Al7Si16AsO48 (P1, No. 1) was studied in HSE06, where its theoretical band gap with spin-orbit coupling equals 5.02 eV.